Computed values

amorphous SiO2 with 4.1 OH per nm², carrying the product of O-H* + Ru(C6H6)(chd) → O-Ru(C6H6)(chd·H)*, H2 adsorbed, surface cell area 1.45 nm² by r²SCAN+rVV10 (remark: one patch of a glass that a learned potential made; the precursor's own reaction is doubtful; the reference surface relaxed to a lower form; the slab has a lower form) -> closest-contact distance r_min from adsorbate H to surface H 2.08 Å, net QTAIM (Bader) charge of the adsorbed species 0.01 e